Simulation summary

Calculations on Cr₂NP₃W₂ in P3m1, No. 156 with r2SCAN meta-GGA (remark: doubtful: it includes the strain energy of another functional's geometry) yield a ΔE_mix vs. P3m1 WCrN₂ and P3m1 WCrP₂ of 103.1 meV atom⁻¹.
Calculations on CrNPW in P3m1, No. 156 with r2SCAN meta-GGA (remark: doubtful: it includes the strain energy of another functional's geometry) yield a ΔE_mix vs. P3m1 WCrN₂ and P3m1 WCrP₂ of 164.7 meV atom⁻¹.